First-principles data

MoSi2 (C11b structure) with Si replaced by W at the (112)[1-10] STGB, 1.22 solute atoms per nm² by r²SCAN -> nearest-neighbor W-Si distance (shortest) 2.41 Å, nearest-neighbor W-Mo distance (shortest) 2.60 Å, Bader partial charge on the W solute 0.29 e, extra boundary-normal displacement of the grains compared with the clean boundary (positive = expansion) 0.02 Å
WSi2 (I4/mmm), C11b structure, under a constant hydrostatic tension of 2 GPa, in tension along [001], other stresses relaxed, stress and strain counted from the hydrostatic state by r²SCAN (remark: past the first instability in r2SCAN) -> shortest W–Si bond length at peak stress among bonds present in the unstrained crystal 2.63 Å, length of the longest original W–Si bond at the stress maximum 3.14 Å, smallest silicon–silicon separation at maximum stress between atoms that were neighbours at zero strain 2.82 Å, length of the longest original Si–Si bond at the stress maximum 2.82 Å
W substituting for Si at the (011) twin boundary in C54 TiSi2, 0.88 solute atoms per nm², with a the shortest axis and c the longest by r²SCAN -> nearest-neighbor W-Si distance (shortest) 2.45 Å, nearest-neighbor W-Ti distance (shortest) 2.57 Å, Bader partial charge on the W solute -0.27 e, extra boundary-normal displacement of the grains compared with the clean boundary (positive = expansion) 0.04 Å